Computed values

C_Si near the 4H-SiC(1$\bar{1}$00)/SiO$_{2}$ interface, 3-C, 1-O bonded site in 4H-SiC, 0.3 Å from interface 2
functional: DFT-HSE06
remark: one site in one model; a metastable level; includes a wider rearrangement of the stack; this method missed its lab check
+2/+1 trap level above the valence band edge of 4H-SiC: 0.95 eV
+2/+1 transition level below the CBM of 4H-SiC: 2.19 eV
+2/+1 trap level above the valence band edge of amorphous SiO$_{2}$: 3.44 eV
E$_{C}$ − E$_{t}$ (+2/+1, a-SiO$_{2}$): 4.03 eV